Simulation summary

formula	symmetry	functional	remark	ΔH$_{mix}$ relative to CsTlF$_3$ (Fm-3m) and KTlF$_3$ (Fm-3m) [meV per atom]
CsKTl2F6	F-43m	LAK	doubtful: it includes the strain energy of another functional's geometry	0.493